| Formula | Case | Theory | Remark | Stable charge state across the band gap of bixbyite In<sub>2</sub>O<sub>3</sub> [e] |
|---|---|---|---|---|
| near-interfacial (V_O + 2 F) defect in the a-Al<sub>2</sub>O<sub>3</sub>/bixbyite In<sub>2</sub>O<sub>3</sub>(001) heterostructure | 1.9 Å deep in a-Al<sub>2</sub>O<sub>3</sub>, measured from interface 1 | HISS | one site in one model; shallow levels aren't counted | 0.00 |